{"formula": "MoPt3", "sg": "Pmmm", "case": "(110) surface, 4.5 Å film", "xc": "HSEsol", "work function [eV]": 5.51}
{"formula": "(10-11) Y4SeS2 surface", "sg": "R-3m", "case": "16.6 Å thick film", "xc": "r2SCAN+D3(BJ)", "work function [eV]": 3.45}
{"formula": "YTaN2 (yttrium tantalum nitride)", "sg": "P63/mmc", "case": "(11-20) facet, 6.3 Å thick film", "xc": "r2SCAN+SOC", "work function [eV]": 3.17}
{"formula": "(100) CrB-type scandium monosilicide surface", "case": "7.9 Å thick film", "xc": "DFT-LDA", "work function [eV]": 4.12}
{"formula": "GdMn2Si2", "sg": "I4/mmm", "case": "(100) surface, 7.7 Å film", "xc": "SOGGA", "work function [eV]": 4.02}
{"formula": "V-Ru-Ga compound VRu2Ga", "sg": "Fm-3m", "case": "(110) facet, 4.2 Å thick film", "xc": "HSE", "work function [eV]": 4.71}
{"formula": "NbW2S5Te", "sg": "Cm", "case": "two-dimensional crystal, 2 monolayers", "xc": "DFT-LDA", "remark": "doubtful", "work function [eV]": 5.53}
{"formula": "Ca5ZnPb3", "sg": "P63/mcm", "case": "(10-10) surface, 8.1 Å film", "xc": "vdW-DF3-opt1", "work function [eV]": 4.12}
{"formula": "Y4SiSe3", "sg": "I4/mmm", "case": "(100) surface, 5.7 Å film", "xc": "HSE", "work function [eV]": 2.97}
{"formula": "Nb6VPt", "sg": "I4/mmm", "case": "(100) surface, 6.8 Å film", "xc": "GGA-PBEsol", "work function [eV]": 4.50}
{"formula": "Nb-W-Mo compound Nb2WMo", "sg": "P4/mmm", "case": "(110) facet, 4.5 Å thick film", "xc": "r²SCAN", "work function [eV]": 4.46}
{"formula": "BaIrAs2 (barium iridium arsenide)", "case": "thin film exposing the (001) face, thickness: approx. 11 Å, indexing: ordered cell, substitution: Ni for outermost Ir", "xc": "r²SCAN", "work function [eV]": 3.28}
{"formula": "Ba-Al-Sn compound BaAl2Sn2", "sg": "I4/mmm", "case": "(100) facet, 4.7 Å thick film", "xc": "TASK", "work function [eV]": 3.57}
{"formula": "Ag-Zn-Ga compound AgZnGa", "sg": "I4mm", "case": "(100) facet, 12.1 Å thick film", "xc": "PBEsol+D3(BJ)", "work function [eV]": 4.16}
{"formula": "YAu4Zn3", "sg": "R-3m", "case": "(10-10) surface, 3.8 Å film", "xc": "GGA-PBEsol", "work function [eV]": 4.40}
{"formula": "Mg-Nb-Os-Ga compound MgNbOsGa", "sg": "F-43m", "case": "(110) facet, 6.6 Å thick film", "xc": "MS1", "work function [eV]": 4.08}